{"formula": "SrHfBi₂Sb₄", "sg": "P4/mmm, tetragonal", "case": "+1% biaxial strain parallel to (001)", "xc": "DFT (PBEsol)", "remark": "doubtful", "density of states at the Fermi level [states/eV per atom]": 0.618, "energy relative to the unstrained cell [meV/atom]": 0.548}